DFT results

| crystal | space group | functional | N_5d(E$_{F}$) of Au in states/(eV·Au atom) | N_4s(E$_{F}$) of Ga in states/(eV·Ga atom) | N_4p(E$_{F}$) of Ga in states/(eV·Ga atom) |
|---|---|---|---|---|---|
| MgAu$_{2}$Ga$_{3}$ | Immm | r2SCAN | 0.067 | 0.066 | 0.30 |